Calculated properties

With HSEsol, we obtain for AlInTe$_3$ (space group Cc, monoclinic) an E$_{form}$ of -0.5 eV/atom.

Calculations on Na$_2$P (space group C2/m, monoclinic) with r2SCAN yield an E$_{form}$ of -0.4 eV/atom.

Calculations on ZnIn2GeN4 (space group I-42m) with r2SCAN yield an E$_{form}$ of -0.2 eV/atom.

Calculations on Zn$_5$Rh$_3$ (space group Cmmm, orthorhombic) with r2SCAN yield an E$_{form}$ of -0.4 eV/atom.